Calculated properties

[r2SCAN meta-GGA] tetragonal HfIr8 (I4/mmm): volume = 14.8 Å³/atom
[r2SCAN meta-GGA] gamma-Ti3O5 (C2/c), F atom occupying an O lattice site (site 1 of 3), 1-in-20 replacement: lattice constant a = 10.07 Å, lattice constant b = 5.086 Å, lattice constant c = 7.213 Å, mean distance from the doped site to its 4 nearest neighbours = 2.248 Å, change in volume per atom = 1.059 %